Computed values

Within DFT (PBEsol), GeSnSeTe [#166] is found to have a volume of 26 Å³ per atom.

Within GAM, RbCsS [#131] is found to have an elastic constant C13 of 8.69 GPa, an elastic constant C33 of 26.99 GPa, an elastic constant C44 of 2.15 GPa, a Poisson's ratio (Hill average) of 0.362, a longitudinal speed of sound in a polycrystal of 2.570 km/s and a transverse speed of sound in a polycrystal of 1.196 km/s.

Hf2Ti2In [Immm] was studied in PET-OMAD-S (machine-learned potential), where its highest zone-centre vibration of the computed cell equals 239.2 cm⁻¹ and its energy of mixing from Ti4In and Hf4In in the Immm structure equals 1.859 meV/atom.

Within HSEsol, AlCuCo2 [#225] (remark: doubtful; without LO-TO splitting) is found to have a highest zone-center phonon frequency of 304 cm⁻¹.

BiFe2SbO8 [#71] (+2.4% [100] uniaxial strain) was studied in DFT (PBEsol), where its volume equals 11 Å³ per atom.

CuBaF4 [#127] was studied in WC (remark: doubtful: it includes the strain energy of another functional's geometry), where its formation energy equals -2.6 eV per atom.

Within DFT (r2SCAN), Ca4AsSe2Cl [#139] (remark: doubtful) is found to have a hole mass (harmonic mean over directions) of 0.613 m_e.

Within DFT (PBEsol), Ag2CaBaP2 [#164] is found to have a volume of 22 Å³ per atom.